Simulation summary

Calculations on GaIn4P4As [R3m] with GFN1-xTB (tight binding) (remark: without LO-TO splitting) yield a top optical phonon of 363 cm-1.

Calculations on MgSc2GeO6 [P21/c] with rigid-ion Morse (force field) yield a lowest optical phonon at the zone centre (negative if imaginary) of 77.18 cm⁻¹.

With DFT-PBEsol, we obtain for ZrSiC2 [P3m1] (P3m1 order with 25% unlike pairs) a volume of 13.2 Å³/atom.

Calculations on cadmium carbonate [Pnma] with HSE06@PBE yield a theoretical band gap of 4.18 eV.

With DFT-PBEsol, we obtain for PdCo2 [I4/mcm] (remark: doubtful) a density of states within about 0.2 eV of the Fermi level of 1.224 states/eV per atom.

Calculations on CdHg2Te3 [Imm2] (-2.4% biaxial strain in the (001) plane) with DFT (LDA) yield a volume of 33.3 Å³/atom.

Calculations on VSnSe4 [P2/m] (on the lattice of VSnS4) with r²SCAN+rVV10 yield a net moment of 0.19 μB/atom.

Calculations on AlB3P4 [P-43m] with PBE0 yield a theoretical band gap of 2.31 eV.

Calculations on Sr2MnPtO6 [P4/mmm] with LAK yield a net moment of 0.31 μB/atom.

With PBE0@PBE, we obtain for a freestanding sheet of lead monoxide (+1% uniaxial strain along a shortest lattice vector) a theoretical smallest direct gap of 4.655 eV.

Calculations on GeSn2N4 [P21/m] (+1.8% shear strain between [100] and [010]) with DFT-PBEsol yield a mean distance to the nearest neighbour of 1.923 Å, a shortest distance from N to its first shell of neighbours of 1.833 Å and a longest distance from N to its first shell of neighbours of 2.061 Å.

With DFT-PBEsol, we obtain for SnSiO4 [Cmmm] (+4.5% shear strain between [100] and [010]) a theoretical smallest direct gap of 2.114 eV.